With r2SCAN+U, we obtain for ScGa2MoO6 [C2/c] a rms displacement at 298 K (Sc, a) of 0.080 Å, a rms displacement at 298 K (Sc, b) of 0.064 Å, a rms displacement at 298 K (Sc, c) of 0.062 Å, a rms displacement at 298 K (Ga, a) of 0.065 Å, a rms displacement at 298 K (Ga, b) of 0.069 Å and a rms displacement at 298 K (Ga, c) of 0.064 Å.

With r2SCAN, we obtain for Zn2MnAl3S8 [R-3m] a rms displacement at 298 K (Zn, c) of 0.093 Å, a rms displacement at 298 K (Zn, perpendicular to c) of 0.092 Å, a rms displacement at 298 K (Mn, c) of 0.078 Å, a rms displacement at 298 K (Mn, perpendicular to c) of 0.087 Å, a rms displacement at 298 K (Al, c) of 0.091 Å and a rms displacement at 298 K (Al, perpendicular to c) of 0.088 Å.

With r2SCAN+U, we obtain for NiTi2O5 [C2/c] a rms displacement at 298 K (Ni, a) of 0.071 Å, a rms displacement at 298 K (Ni, b) of 0.060 Å, a rms displacement at 298 K (Ni, c) of 0.067 Å, a rms displacement at 298 K (Ti, a) of 0.061 Å, a rms displacement at 298 K (Ti, b) of 0.067 Å and a rms displacement at 298 K (Ti, c) of 0.066 Å.

With r2SCAN, we obtain for Li₅TaO₅ [C2/m, #12] a rms displacement at 298 K (O, a) of 0.086 Å, a rms displacement at 298 K (O, b) of 0.086 Å and a rms displacement at 298 K (O, c) of 0.084 Å.

With r2SCAN, we obtain for Li₂NbO₃ [C2/m, #12] a rms displacement at 298 K (Li, a) of 0.155 Å, a rms displacement at 298 K (Li, b) of 0.128 Å, a rms displacement at 298 K (Li, c) of 0.147 Å, a rms displacement at 298 K (Nb, a) of 0.057 Å, a rms displacement at 298 K (Nb, b) of 0.057 Å and a rms displacement at 298 K (Nb, c) of 0.069 Å.

Calculations on BaAl₂Te₂Se₂ [Cccm, #66] with r2SCAN+rVV10 yield a rms displacement at 298 K (Te, a) of 0.104 Å, a rms displacement at 298 K (Te, b) of 0.108 Å, a rms displacement at 298 K (Te, c) of 0.136 Å, a rms displacement at 298 K (Se, a) of 0.114 Å, a rms displacement at 298 K (Se, b) of 0.134 Å and a rms displacement at 298 K (Se, c) of 0.113 Å.

Calculations on LuY7O12 [I212121] with r2SCAN yield a rms displacement at 298 K (Lu, a) of 0.061 Å, a rms displacement at 298 K (Lu, b) of 0.061 Å, a rms displacement at 298 K (Lu, c) of 0.061 Å, a rms displacement at 298 K (Y, a) of 0.063 Å, a rms displacement at 298 K (Y, b) of 0.063 Å and a rms displacement at 298 K (Y, c) of 0.063 Å.

With r2SCAN, we obtain for strontium hexahydroxozincate [P2₁/c, #14] a rms displacement at 298 K (Sr, a) of 0.101 Å, a rms displacement at 298 K (Sr, b) of 0.091 Å, a rms displacement at 298 K (Sr, c) of 0.103 Å, a rms displacement at 298 K (Zn, a) of 0.151 Å, a rms displacement at 298 K (Zn, b) of 0.125 Å and a rms displacement at 298 K (Zn, c) of 0.111 Å.

Calculations on Ta₃W [P4/mmm, #123] with r2SCAN yield a rms displacement at 298 K (Ta, c) of 0.068 Å, a rms displacement at 298 K (Ta, perpendicular to c) of 0.068 Å, a rms displacement at 298 K (W, c) of 0.065 Å and a rms displacement at 298 K (W, perpendicular to c) of 0.067 Å.

With r2SCAN+U, we obtain for Ba₃Zr₂MoO₉ [C2/m, #12] a rms displacement at 298 K (Mo, a) of 0.051 Å, a rms displacement at 298 K (Mo, b) of 0.052 Å, a rms displacement at 298 K (Mo, c) of 0.052 Å, a rms displacement at 298 K (O, a) of 0.090 Å, a rms displacement at 298 K (O, b) of 0.091 Å and a rms displacement at 298 K (O, c) of 0.091 Å.

Calculations on thortveitite (Sc2Si2O7) [C2/m] with r2SCAN yield a rms displacement at 298 K (Sc, a) of 0.063 Å, a rms displacement at 298 K (Sc, b) of 0.061 Å, a rms displacement at 298 K (Sc, c) of 0.068 Å, a rms displacement at 298 K (Si, a) of 0.059 Å, a rms displacement at 298 K (Si, b) of 0.065 Å and a rms displacement at 298 K (Si, c) of 0.057 Å.

Calculations on Cs₃Tb₂Br₉ [R3̄c, #167] with r2SCAN+rVV10 yield a rms displacement at 298 K (Cs, c) of 0.190 Å, a rms displacement at 298 K (Cs, perpendicular to c) of 0.184 Å, a rms displacement at 298 K (Tb, c) of 0.146 Å, a rms displacement at 298 K (Tb, perpendicular to c) of 0.132 Å, a rms displacement at 298 K (Br, c) of 0.177 Å and a rms displacement at 298 K (Br, perpendicular to c) of 0.173 Å.

Calculations on Ag2MgP2S6 [C2/c] with r2SCAN+rVV10 yield a rms displacement at 298 K (Ag, a) of 0.124 Å, a rms displacement at 298 K (Ag, b) of 0.125 Å, a rms displacement at 298 K (Ag, c) of 0.293 Å, a rms displacement at 298 K (Mg, a) of 0.113 Å, a rms displacement at 298 K (Mg, b) of 0.108 Å and a rms displacement at 298 K (Mg, c) of 0.130 Å.

Calculations on KNaLaNbO5 [P4/nmm] with r2SCAN yield a rms displacement at 298 K (Nb, c) of 0.068 Å, a rms displacement at 298 K (Nb, perpendicular to c) of 0.072 Å, a rms displacement at 298 K (O, c) of 0.113 Å and a rms displacement at 298 K (O, perpendicular to c) of 0.094 Å.

With r2SCAN, we obtain for La3Re2O10 [C2/m] a rms displacement at 298 K (O, a) of 0.090 Å, a rms displacement at 298 K (O, b) of 0.087 Å and a rms displacement at 298 K (O, c) of 0.089 Å.

With r2SCAN, we obtain for Na2BeGeO4 [P21/c] a rms displacement at 298 K (Ge, a) of 0.063 Å, a rms displacement at 298 K (Ge, b) of 0.068 Å, a rms displacement at 298 K (Ge, c) of 0.069 Å, a rms displacement at 298 K (O, a) of 0.079 Å, a rms displacement at 298 K (O, b) of 0.091 Å and a rms displacement at 298 K (O, c) of 0.094 Å.